First-principles data

1. alpha-cristobalite SiO₂ (101) surface carrying 4.9 × 10¹⁴ single silanols/cm², band of the Mo-O stretch of O bonded to Mo (one mode per cell) at the reacting site before the step O-MoOCl3* + H → O-MoOCl2* + HCl (earlier: MoOCl4 binds at O-H and loses Cl as HCl), lateral cell size 1.6 nm²: rev-vdW-DF2 (remark: not checked against measurements) out-of-plane IR intensity per cell 10 km/mol